- Cu2FeSiS4 in Pmn21, Ge substituting for Si, 1 in 4: BEEF-vdW (remark: doubtful: it includes the strain energy of another functional's geometry) substitution energy 0.82 eV
- Co3Ge2 in R-3m, rhombohedral: GGA-PBEsol volume 12.4 Å³ per atom
- Ni2Ge3O8 in C2/m, monoclinic: HSE computed band gap 4.05 eV
- Ti4MgO8(001) slab in F-43m, cubic, t_film = 12.6 Å: BEEF-vdW (remark: doubtful: it includes the strain energy of another functional's geometry) surface energy 0.65 J/m²